First-principles data

Mo4Te5Se3 in #156 | r2SCAN+rVV10 | volume 23.7 A^3/atom
rock salt CaTe | r2SCAN | mass density 4.29 g/cc | E_coh 4.10 eV atom⁻¹; vs experimental value: density 4.33 g/cm³ (B1), cohesive energy 662 kJ/mol (heats of formation)
Y4C3 in I-43d | r2SCAN+rVV10 | volume 17.3 A^3/atom
Tl2TaF7 (thallium tantalum fluoride) in #115 | r2SCAN | mass density 6.61 g/cc | ΔE vs. competing phases 7 meV atom⁻¹ | E_coh 4.79 eV atom⁻¹
SnSi3S8 in #81 | r2SCAN+rVV10 | mass density 2.75 g/cc | ΔE vs. competing phases 31 meV atom⁻¹ | E_coh 4.21 eV atom⁻¹
TaIrB2 (tantalum iridium boride) in #62 | PBE | formation energy per atom -0.50 eV atom⁻¹
NaInSe2 (sodium indium selenide) in #122 | HSE06 | calculated electronic band gap 2.40 eV
La4Fe3RuO12 (lanthanum iron ruthenium oxide) in #2 | r2SCAN+U | formation energy per atom -2.75 eV atom⁻¹
KBeAs (potassium beryllium arsenide) in #198 | r2SCAN+rVV10 | net spin moment 0.00 Bohr magnetons per atom
VMnB3 in Cmcm | r2SCAN | formation energy per atom -0.67 eV atom⁻¹
Mn4Na4P3N in #63 | r2SCAN | formation energy per atom -0.60 eV atom⁻¹
MgCl2·2H2O in #12 | rev-vdW-DF2 | mass density 1.93 g/cc | ΔE vs. competing phases -3 meV atom⁻¹